Simulation summary

Formula & System & Theory & Remark & Relative polar displacement (film center/bulk, along P_bulk) [%] & in-plane polar displacement of cations relative to anions at the film centre (magnitude) [Å] & Magnitude of the relative cation–anion displacement along the surface normal in the middle of the slab [Å] \\
\hline
unsupported 6-cation-layer (010) slab cleaved from ferroelectric o-HfO2 (Pca21) & polar c axis, optimized in-plane lattice constants, as-cut surface areas used, unpassivated & r2SCAN+rVV10 & not checked against measurements & 105 & 0.303 & 0.000 \\